Calculated properties

| Compound | System | Theory | Seebeck coefficient α for a doping density of 1e+18/cm³ at 300 K [μV/K] | Seebeck coefficient α for a doping density of 1e+19/cm³ at 300 K [μV/K] | Seebeck coefficient α for a doping density of 1e+20/cm³ at 300 K [μV/K] | Seebeck coefficient α for a doping density of 1e+21/cm³ at 300 K [μV/K] |
|---|---|---|---|---|---|---|
| P-gold monobromide | negative charge carriers (e⁻) | r2SCAN + SOC | -451 | -256 | -110 | -78 |